## 180° domain wall lying on (112̄0) in R3c LiTaO₃, Y-type domain wall, biaxial strain of -1% (⊥ c)
r2SCAN+rVV10 results
wall width 2ξ of a tanh profile: 2.8 Å

## 180° domain wall lying on (101̄0) in R3c LiNbO₃, X-wall, +3% biaxial strain in the basal plane
GGA-PBEsol results
wall width 2ξ of a tanh profile: 2.3 Å

## 180° domain wall on the (110) plane in tetragonal BaTiO₃, in-plane strain η_1 = η_2 = -1.5% (Voigt), polar axis along 3
r2SCAN+rVV10 results
remark: this method missed its lab check
wall width 2ξ of a tanh profile: 3.1 Å

## the 180° domain wall on (110) in tetragonal PbTiO3, at -2% biaxial strain across the polar axis
r²SCAN results
remark: the same calculation in r2SCAN+rVV10 missed its lab check
wall width 2ξ of a tanh profile: 2.4 Å